Calculated properties

Crystal  Space group  Case  Theory  Remark  Result
rhombohedral C2 N3 Ti5  No. 166  -  GFN1-xTB (tight binding)  without LO-TO splitting  highest optical phonon frequency at Γ 539 cm^-1
hexagonal In1 Li2 Sn1  No. 194  under 2 GPa  r²SCAN  -  atomic volume 22.2 Å³/atom
B2 PtAl  Pm-3m  -1.5% biaxial strain in the (001) plane  PET-OMAD-S (machine-learned potential)  -  lowest optical phonon frequency at Γ (imaginary shown as negative) 220.8 cm^-1
rock-salt SiC  -  -  GFN1-xTB (tight binding)  -  E − E_ZB 842.2 meV/atom
orthorhombic O6 Pb2 Ti1 Zr1  No. 38  -  PW91  -  enthalpy of formation -2.50 eV atom⁻¹
orthorhombic Mg1 O8 P2 Si1  No. 38  -  HSE06@PBE  -  computed bandgap energy 5.60 eV
hexagonal Bi1 Ga1 I1 Tl1  No. 186  -  PET-OMAD-S (machine-learned potential)  -  enthalpy of formation -0.01 eV atom⁻¹
rhombohedral Ag1 Ce2 Li3  No. 166  -  PBEsol  -  enthalpy of formation 0.16 eV atom⁻¹